DFT results

When Br6 Mg1 Tc1 in P3̄1m is calculated with r2SCAN+rVV10, the formation energy is -0.97 eV/atom. We ran DFT (r2SCAN) on SrCa2PdPt6B2 in R-3m and found that its field gradient Vzz (Sr) is 9.90 ×10²¹ V/m², its field gradient's asymmetry (Sr) is 0.00, its quadrupole coupling size (Sr) is 73.0 MHz, its highest NQR line (Sr) is 12.2 MHz, its field gradient Vzz (Ca) is -0.30 ×10²¹ V/m² and its field gradient's asymmetry (Ca) is 0.00. When Sr2CuCl6 in P21/c is calculated with r2SCAN+rVV10, the hole mass (along b) is 8.0 m_e, the hole mass (at 11° from a) is 11 m_e and the hole mass (at 11° from the normal to the ab plane) is 23 m_e. When Ba4S in Pm-3m is calculated with r2SCAN+rVV10, the nearest neighbours (Ba–S) is 3.18 Å and the nearest neighbours (Ba–Ba) is 4.50 Å.